Calculated properties

| crystal | symmetry | functional | volume [Å³/atom] |
|---|---|---|---|
| Fe7Si2O12 | C2/c | HISS | 10.2 |
| NiAgBi4 | P4/mmm | PBEsol | 25.9 |